Simulation summary

* HfZr2NbO8 in Pmm2, +1% isotropic strain within the (001) plane: DFT (PBEsol) (remark: doubtful) mean density of states in a window of roughly ±0.4 eV centred on E_F 0.252 states/eV per atom